Crystal & Symmetry & System & lab value & Functional & Result \\
\hline
potassium nitrate phase II & - & - & density = 2.105 g/cm³ (niter, aragonite type, 299 K, X-ray), cohesive energy = 1804.1 kJ/mol, or 3.7396 eV per atom (enthalpy of atomisation at 298 K) & r2SCAN+rVV10 & volumetric mass density 2.26 g/cm^3; energy relative to competing phases 7 meV atom⁻¹; cohesive energy 3.96 eV atom⁻¹ \\
rhombohedral calcium hafnate (CaHfO$_{3}$) & #148 & - & - & DFT-PBE & volumetric mass density 6.41 g/cm^3; energy relative to competing phases 15 meV atom⁻¹; cohesive energy 6.86 eV atom⁻¹ \\
Li5Fe2O7 & P-1 & - & - & r2SCAN+U & volumetric mass density 3.67 g/cm^3; energy relative to competing phases 3 meV atom⁻¹ \\
tetragonal K$_{2}$PbO$_{2}$F$_{2}$ & #139 & - & - & DFT-r2SCAN & volumetric mass density 4.92 g/cm^3; energy relative to competing phases 81 meV atom⁻¹; cohesive energy 3.71 eV atom⁻¹; electronic DOS g(E$_{F}$) 0.09 per eV per atom \\
Ca3MgO4 & C2/m & no spin & - & r2SCAN+U & volumetric mass density 3.38 g/cm^3 \\
monoclinic iron phosphate & #14 & - & density = 3.049 g/cm³ (γ, crystal structure) & r2SCAN+U & volumetric mass density 3.01 g/cm^3; energy relative to competing phases 11 meV atom⁻¹ \\
triclinic AgFeCl$_{5}$ & #2 & - & - & r2SCAN+rVV10 & volumetric mass density 3.08 g/cm^3; energy relative to competing phases 27 meV atom⁻¹; cohesive energy 2.97 eV atom⁻¹ \\
orthorhombic PbMnO(BO$_{3}$) & #62 & - & - & r2SCAN+U & volumetric mass density 6.40 g/cm^3; energy relative to competing phases -29 meV atom⁻¹ \\
LiCaAlAs2 & P3m1 & - & - & DFT-r2SCAN & volumetric mass density 3.52 g/cm^3; energy relative to competing phases -7 meV atom⁻¹; cohesive energy 3.60 eV atom⁻¹ \\
hexagonal molybdenum mononitride (MoN) & #187 & - & MoN (hexagonal): density = 9.2 g/cm³ (298 K) & DFT-r2SCAN & volumetric mass density 9.08 g/cm^3; cohesive energy 5.64 eV atom⁻¹; electronic DOS g(E$_{F}$) 0.49 per eV per atom \\
tetragonal Cr$_{2}$BeB$_{2}$ & #127 & - & - & DFT-r2SCAN & volumetric mass density 5.42 g/cm^3; energy relative to competing phases -9 meV atom⁻¹; cohesive energy 4.99 eV atom⁻¹; electronic DOS g(E$_{F}$) 0.31 per eV per atom \\
cubic Th$_{2}$Ru$_{6}$BC & #225 & NM calculation & - & DFT-r2SCAN & volumetric mass density 12.05 g/cm^3; cohesive energy 6.77 eV atom⁻¹; electronic DOS g(E$_{F}$) 0.35 per eV per atom \\
WBr2Cl2 & Cmmm & - & - & r2SCAN+U+rVV10 & volumetric mass density 5.10 g/cm^3; energy relative to competing phases 26 meV atom⁻¹ \\
tetragonal AgHg$_{2}$InSe$_{4}$ & #82 & - & - & r2SCAN+rVV10 & volumetric mass density 6.90 g/cm^3; energy relative to competing phases 15 meV atom⁻¹; cohesive energy 2.62 eV atom⁻¹ \\
trigonal Mn$_{2}$VCl$_{6}$ & #162 & - & - & r2SCAN+U+rVV10 & volumetric mass density 3.21 g/cm^3 \\
triclinic Ni$_{5}$V$_{2}$O$_{8}$F$_{4}$ & #2 & - & - & r2SCAN+rVV10 & volumetric mass density 4.83 g/cm^3; energy relative to competing phases 34 meV atom⁻¹; cohesive energy 5.26 eV atom⁻¹ \\
orthorhombic KAu$_{4}$Ga & #63 & - & - & DFT-r2SCAN & volumetric mass density 11.03 g/cm^3; energy relative to competing phases 67 meV atom⁻¹; cohesive energy 3.14 eV atom⁻¹; electronic DOS g(E$_{F}$) 0.29 per eV per atom \\
orthorhombic LiCaVO$_{4}$ & #74 & - & - & DFT-r2SCAN & volumetric mass density 3.06 g/cm^3; cohesive energy 5.67 eV atom⁻¹ \\
triclinic BeGa$_{3}$AsTe$_{4}$ & #1 & - & - & DFT-r2SCAN & volumetric mass density 5.39 g/cm^3; energy relative to competing phases 3 meV atom⁻¹; cohesive energy 3.13 eV atom⁻¹ \\
B2 YAu & - & - & - & DFT-r2SCAN & volumetric mass density 10.30 g/cm^3; energy relative to competing phases 41 meV atom⁻¹; cohesive energy 4.69 eV atom⁻¹; electronic DOS g(E$_{F}$) 0.51 per eV per atom \\
triclinic PbAs$_{2}$S$_{12}$ & #1 & - & - & DFT-PBE & volumetric mass density 2.47 g/cm^3; energy relative to competing phases 37 meV atom⁻¹; cohesive energy 3.12 eV atom⁻¹ \\
triclinic Sm$_{4}$Ni$_{4}$O$_{11}$ & #2 & - & - & r2SCAN+U & volumetric mass density 7.66 g/cm^3; energy relative to competing phases 61 meV atom⁻¹ \\
trigonal calcium chloride iodide (CaICl) & #156 & - & - & r2SCAN+rVV10 & volumetric mass density 3.36 g/cm^3; energy relative to competing phases 34 meV atom⁻¹; cohesive energy 3.95 eV atom⁻¹ \\
rhombohedral CsPdF$_{6}$ & #148 & - & - & DFT-r2SCAN & volumetric mass density 4.32 g/cm^3; cohesive energy 3.06 eV atom⁻¹; electronic DOS g(E$_{F}$) 0.77 per eV per atom \\
cubic perovskite CsHgCl$_{3}$ & - & - & - & r2SCAN+rVV10 & volumetric mass density 4.96 g/cm^3; energy relative to competing phases 7 meV atom⁻¹; cohesive energy 2.59 eV atom⁻¹ \\
hexagonal RbTiCl$_{3}$ & #194 & - & - & r2SCAN+rVV10 & volumetric mass density 3.13 g/cm^3; energy relative to competing phases -36 meV atom⁻¹; cohesive energy 4.03 eV atom⁻¹ \\
orthorhombic zirconium oxysulfide (ZrOS) & #62 & - & ZrOS (phase not stated): density = 4.87 g/cm³ & DFT-PBE & volumetric mass density 5.17 g/cm^3; energy relative to competing phases 128 meV atom⁻¹; cohesive energy 6.51 eV atom⁻¹ \\
NaCaAu2 & Cmcm & - & - & DFT-PBE & volumetric mass density 7.94 g/cm^3; energy relative to competing phases 38 meV atom⁻¹; cohesive energy 2.82 eV atom⁻¹; electronic DOS g(E$_{F}$) 0.34 per eV per atom \\
tetragonal CsAuHg & #121 & - & - & DFT-r2SCAN & volumetric mass density 8.37 g/cm^3; energy relative to competing phases 92 meV atom⁻¹; cohesive energy 1.76 eV atom⁻¹; electronic DOS g(E$_{F}$) 0.30 per eV per atom \\
monoclinic Mg(OH)$_{2}$·H$_{2}$O & #4 & - & - & r2SCAN+rVV10 & volumetric mass density 2.17 g/cm^3; energy relative to competing phases 31 meV atom⁻¹; cohesive energy 4.02 eV atom⁻¹ \\
cubic Li$_{16}$CaMg$_{12}$ & #217 & - & - & DFT-r2SCAN & volumetric mass density 1.18 g/cm^3; energy relative to competing phases 51 meV atom⁻¹; cohesive energy 1.65 eV atom⁻¹; electronic DOS g(E$_{F}$) 0.47 per eV per atom \\
monoclinic CmHfTa$_{3}$C$_{5}$ & #11 & - & - & DFT-r2SCAN & volumetric mass density 13.95 g/cm^3; energy relative to competing phases -6 meV atom⁻¹; cohesive energy 7.92 eV atom⁻¹; electronic DOS g(E$_{F}$) 0.24 per eV per atom \\